AlB2-type CrB2 (P6/mmm), (11-20) surface, 5.9 Å film | GGA-PBEsol | density of states within about 0.2 eV of the Fermi level 0.412 states/eV per atom | spin polarisation near the Fermi level -11.16 % | largest spin moment on one atom 0.630 μB
Ge2Sb2SeTe4 (Cm), (010) surface, 8.9 Å film | r2SCAN meta-GGA | ionization potential 4.83 eV
MgCdSSe (Pm), neutral vacant Se site (next to 3 Cd and 1 Mg), 32-atom cell | HSE06 hybrid DFT | mean outward shift of the defect site's first shell of neighbours -0.327 Å | largest shift of a host atom 0.634 Å
HfSi2 (C2/c), Na substituting for Si (next to 4 Hf and 4 Si), 1 in 20 | GGA-PBEsol | density of states within about 0.4 eV of the Fermi level 0.244 states/eV per atom
Cd₄ZnHgSe₅Te (Cm) | OFR2 | computed band gap 0.25 eV
GeS2 (Fdd2), Mn substituting for Ge (site 1 of 2), 1 in 12 | r²SCAN+rVV10 (remark: doubtful: it includes the strain energy of another functional's geometry) | substitution energy 0.05 eV
Al₂Ga₃N₃As₂ (C2) | vdW-DF-cx (remark: doubtful: it includes the strain energy of another functional's geometry) | formation energy -0.59 eV per atom
BaPdGa₆ (P4/mmm) | r²SCAN+SOC | density of states within about 0.4 eV of the Fermi level 0.297 states/eV per atom